DFT results

tetragonal ScAgAl$_5$ [P4/mmm] by DFT-r2SCAN -> density 3.83 g/cm³, energy above competing phases 89 meV/atom, cohesive energy 3.75 eV/atom, states at Fermi level 0.31 per eV per atom
Y2AlS [Cmcm] by DFT-r2SCAN -> volume 23.1 Å³ per atom
tetragonal ErZnAsO [P4/nmm] by DFT-r2SCAN (remark: no self-trapped carrier was found) -> hole self-trapping energy 0.00 eV
rhombohedral Y$_4$As$_3$ (01$\bar{1}$8) [R$\bar{3}$m] by r2SCAN+rVV10 -> work function 3.43 eV
Nb6Pd7 [R-3m] by DFT-r2SCAN (remark: the magnetic order is undecided) -> magnetic moment 0.16 μB per atom
Cu8Be15PdGa8Te32 [P-4] by HSEsol -> magnetic moment 0.00 μB per atom
trigonal SrMgO$_2$ [P3$_1$21] by DFT-r2SCAN -> density 3.91 g/cm³, energy above competing phases 127 meV/atom, cohesive energy 5.14 eV/atom
rhombohedral KMgAsO$_4$ [R$\bar{3}$] by DFT-HSE06 -> computed band gap 5.80 eV